Co<sub>3</sub>RuNi<sub>4</sub>Si<sub>4</sub> (Cm) by GGA-PBEsol -> formation energy -0.55 eV/atom
Mg<sub>3</sub>Cd<sub>2</sub>ZnSe<sub>6</sub> (P3m1) by GGA-PBEsol -> formation energy -0.89 eV/atom
Ga<sub>5</sub>Al<sub>3</sub>AsSb<sub>7</sub> (Pmm2) by AM05 (remark: doubtful: it includes the strain energy of another functional's geometry) -> formation energy -0.13 eV/atom
BaLa<sub>2</sub>CaS<sub>5</sub> (I4/mcm) by GGA-PBEsol -> formation energy -2.07 eV/atom
ZrPtNi<sub>3</sub>Pd (Cm), Cm order with 42% unlike pairs by LDA (remark: doubtful: it includes the strain energy of another functional's geometry) -> formation energy -0.50 eV/atom
BaSr<sub>2</sub>CaSb<sub>2</sub>O (I4mm) by SCAN (remark: doubtful: it includes the strain energy of another functional's geometry) -> formation energy -1.75 eV/atom
Ca6VSO7 (F-43m) by LAK (remark: doubtful: it includes the strain energy of another functional's geometry) -> formation energy -2.88 eV/atom
KBiHf<sub>2</sub>O<sub>6</sub> (R3) by revTPSS (remark: doubtful: it includes the strain energy of another functional's geometry) -> formation energy -2.71 eV/atom